Computed values

formula	symmetry	system	theory	B acceptor level above the valence band maximum [eV]	deepest defect transition level, from the nearer of the VBM and CBM [eV]
ordered Ge0.75Si2.25N4	P-6	point defect B_{Si}	r2SCAN, against HSE06's band edges	1.25	1.25